Calculated properties

At the hybrid DFT (HSE06) level, the Cl_Si defect in FeSi-type RuSi (P2₁3) (1 of 16 replaced) (remark: doubtful: it includes the strain energy of another functional's geometry) shows a substitutional energy of 5.11 eV.

According to hybrid DFT (HSE06), the N_C defect (next to 1 Nb and 5 Ti) in monoclinic Nb₂Ti₃C₄ (C2/m) (1 of 12 replaced) (remark: doubtful: it includes the strain energy of another functional's geometry) has a substitutional energy of -1.71 eV.

According to PET-OMat-S (machine-learned potential), the Cu_Nb defect in monoclinic NbTe₄ (C2/c) (1 of 6 replaced) has a substitutional energy of 2.41 eV.

At the DFT (r2SCAN) level, Ni substituting for Ir in SrRu2IrGa4 (R-3m) (1 in 4) shows a substitutional energy of 0.09 eV.

According to MACE-MPA-0 (machine-learned potential), the N_O defect (site 4 of 8) in monoclinic Zn₃Cd₂Mg₃O₈ (Cm) (1 of 16 replaced) has a substitutional energy of 5.24 eV.

At the SevenNet-l3i5 (machine-learned potential) level, the C_N defect (next to 2 In and 4 Sc) in orthorhombic In₃Sc₂YN₆ (Pmmm) (1 of 12 replaced) shows a substitutional energy of 2.59 eV.

According to r2SCAN+rVV10, the Pb_In defect in rhombohedral InAgLi₂Cl₆ (R3) (1 of 4 replaced) (remark: doubtful: it includes the strain energy of another functional's geometry) has a substitutional energy of 1.66 eV.

According to PET-OMat-S (machine-learned potential), the Sr_La defect (17-fold site) in monoclinic Zn₉Ru₂La₃ (C2/m) (1 of 6 replaced) has a substitutional energy of 0.84 eV.

According to DFT (PBEsol), the N_S defect (next to 1 Co and 3 Ni) in tetragonal Ni₄CoFeS₈ (I4̄m2) (1 of 16 replaced) has a substitutional energy of 2.30 eV.

According to r2SCAN+rVV10, the Ru_Hf defect in 1T-HfTe₂ (1 of 9 replaced) has a substitutional energy of 3.07 eV.

At the DFT (r2SCAN) level, the Cd_Ga defect in orthorhombic ordered Ga₀.₄Al₀.₆N (Imm2) (1 of 10 replaced) shows a substitutional energy of 4.16 eV.

At the DFT (PBEsol) level, Pb substituting for Ti in Ti3Pt (Pm-3n) (1 in 24) shows a substitutional energy of 1.22 eV.

According to DFT (PBEsol), the Se_P defect (site 1 of 3) in hexagonal Fe₁₂Ce₂P₇ (P6̄) (1 of 14 replaced) has a substitutional energy of 1.80 eV.

According to DFT (r2SCAN), the Ag_Cu defect in tetragonal CuY₅Te₄ (I4/m) (1 of 4 replaced) has a substitutional energy of -0.04 eV.

According to MACE-MPA-0 (machine-learned potential), the Bi_Sn defect (site 2 of 4) in orthorhombic SnGe₂ (Pmm2) (1 of 8 replaced) has a substitutional energy of 0.43 eV.

According to DFT (r2SCAN), the Zn_Ga defect (site 2 of 5) in monoclinic Ga₅InN₅As (Cm) (1 of 15 replaced) (remark: doubtful) has a substitutional energy of 0.26 eV.

According to hybrid DFT (HSE06), the C_B defect (10-fold site) in orthorhombic Mo₅B₃ (Fmmm) (1 of 12 replaced) has a substitutional energy of 2.26 eV.

According to hybrid DFT (HSE06), C substituting for P in ZrP2S6 (P42/m) (1 in 8) (remark: doubtful: it includes the strain energy of another functional's geometry) has a substitutional energy of 3.20 eV.

At the hybrid DFT (HSE06) level, the In_Hg defect in tetragonal GaHg₂AgSe₄ (I4̄2m) (1 of 8 replaced) (remark: doubtful: it includes the strain energy of another functional's geometry) shows a substitutional energy of -0.03 eV.

At the DFT (r2SCAN) level, the W_Hf defect in monoclinic Ti₅HfN₅ (C2/m) (1 of 4 replaced) (remark: doubtful) shows a substitutional energy of 3.50 eV.

At the DFT (PBEsol) level, the Ba_Sc defect in NaCl-type ScS (1 of 16 replaced) shows a substitutional energy of 1.69 eV.

According to DFT (PBEsol), the Si_Ge defect (site 1 of 2) in orthorhombic GeS₂ (Fdd2) (1 of 12 replaced) has a substitutional energy of -0.96 eV.

According to PET-OMat-S (machine-learned potential), Ge substituting for Pb (6-fold site) in Pb2O3 (R-3) (1 in 16) has a substitutional energy of -2.08 eV.

According to r2SCAN+rVV10, the Te_Fe defect in rhombohedral FeBiO₃ (1 of 8 replaced) has a substitutional energy of 4.06 eV.

According to r2SCAN+SOC, the Li_Zn defect in hexagonal Zn₃Rh₂Y (P6/mmm) (1 of 18 replaced) (remark: doubtful: it includes the strain energy of another functional's geometry) has a substitutional energy of 0.60 eV.

According to DFT (PBEsol), Ni substituting for Pt in RuPt (C2/m) (1 in 18) has a substitutional energy of 0.06 eV.

According to DFT (PBEsol), Lu substituting for Cd in wurtzite CdS (P63mc) (1 in 18) (remark: doubtful) has a substitutional energy of -1.68 eV.

According to BLYP, Cr substituting for W (4-fold site) in La2W3O12 (C2/c) (1 in 6) (remark: doubtful: it includes the strain energy of another functional's geometry) has a substitutional energy of 1.68 eV.

According to optPBE-vdW, the Ni_Pd defect in tetragonal InPd₂Y₂ (P4/mbm) (1 of 12 replaced) has a substitutional energy of 0.90 eV.

According to hybrid DFT (HSE06), the Bi_Te defect (site 1 of 5) in orthorhombic HgPb₇Te₈ (Pmmm) (1 of 16 replaced) (remark: doubtful: it includes the strain energy of another functional's geometry) has a substitutional energy of 1.73 eV.

According to DFT (r2SCAN), the Sn_As defect in tetragonal Ir₄La₂AsP₃ (P4̄m2) (1 of 4 replaced) has a substitutional energy of 1.56 eV.

At the vdW-DF3-opt1 level, Mg substituting for Al (site 4 of 6) in Al3AsSb2 (Pm) (1 in 12) (remark: doubtful: it includes the strain energy of another functional's geometry) shows a substitutional energy of 0.27 eV.